Compound & Space group & Case & Theory & Remark & Dissolution energy of Ni, referenced to bulk Ni [eV] \\
\hline
Ta & Im-3m & interstitial Ni & DFT (r2SCAN) & not checked against measurements & 2.40 \\